DFT results

B3LYP-D4/C-PCM run on second transition state in the aqueous cleavage of the Si-H bond of Si(OSiH3)2(SiH3)-H (a cluster model of silicon's native oxide) by water (helped by NH3), 3 further explicit waters, etchant at 1 mol/L, associative path; at this point: Si-H breaks and H transfer finished: Si-H distance (bond to the leaving group) = 1.988 Å, magnitude of the imaginary frequency = 1120 cm-1
r2SCAN meta-GGA run on MoP (molybdenum monophosphide) [P6̄m2, hexagonal], unsupported (101̄0) film with a thickness of 0.84 nm, made, 6 atomic layers thick, inequivalent surfaces, P-terminated top covered by an ordered oxygen overlayer at 9.7 atoms nm⁻² (remark: not checked against measurements) finished: adsorption energy per O atom (against ½ O2, negative if bound, without zero-point energy) = -2.09 eV
DD-PBE0 on HSE06 geometries run on GaN (gallium(III) nitride), complex formed by magnesium replacing gallium and zinc replacing gallium, charge -1, spin 1/2, about C1 symmetry, nucleus: Ga with 4 N at 1.94 to 1.96 Å, 4.86 Å from the atom with the most spin (remark: the isotropic part lacks core polarization) finished: isotropic ⁶⁹Ga hyperfine coupling a = -19.0 MHz, axial ⁶⁹Ga hyperfine coupling b (A∥ = a + 2b) = 4.02 MHz
r²SCAN+rVV10//rev-vdW-DF2 run on reaction Si3H8* → SiH3SiH2SiH2* + H* on Si-terminated MnP-type RhSi(011) (axes b < a < c) precovered with 4.4 PF3 per nm², surface cell area 1.58 nm² (remark: not checked against measurements; it may split as it lands) finished: reaction energy (each species adsorbed separately) = -0.73 eV
RPBE//rev-vdW-DF2 run on Zr(C₂H₅)Cl₃ on Al-terminated D0₂₃-ZrAl₃(110) (remark: the same calculation in rev-vdW-DF2 missed its lab check) finished: formation energy (against Zr(s), CH4(g), HCl(g) and H2(g)) = -3.44 eV
HSE06 hybrid DFT run on three-N-backbonded Si dangling bond plus SH near the interface between Si₃N₄ and the polar faces of GaN, 1.0 Å deep in a-Si₃N₄ on N-face GaN (0001̄), interface 2 (remark: one site in one model; the site was built around H, so may be tight; a lower structure may be missing; the passivant doesn't stay bonded at the defect; the defect moves or rebonds away from this site; not checked against measurements) finished: binding energy (positive if bound) relative to a free SH radical (Fermi level at the VBM of GaN) = 6.19 eV
rev-vdW-DF2 run on bare hexagonal La2O3(0001), ordered monolayer of C6H6O (R-OH → RO* + H*, R = phenyl, H* on a surface anion), 3.74 molecules per nm², 2 per cell (remark: this kind of calculation missed its lab check; includes a rearrangement of the surface) finished: monolayer thickness (from the uncoated surface's top atom to the molecules', not counting H) = 4.6 Å
DFT (PBEsol) run on hydroxylated α-Al2O3(0001), with 15.3 bridging OH per nm², band of the bend of OH bonded to two Al (mixed with the rock of CH3 bonded to Si; the 3rd highest in wavenumber of 3 such; 3 modes per cell) at the reacting site before the step O-SiMe3* + AlMe3 → O-AlMe2* + SiMe4 (earlier: SiMe3(NMe2) binds at O-H and loses NMe2 as HNMe2), 1.4 nm² cell (remark: not checked against measurements) finished: infrared intensity (per cell, field normal to the surface) = 32 km/mol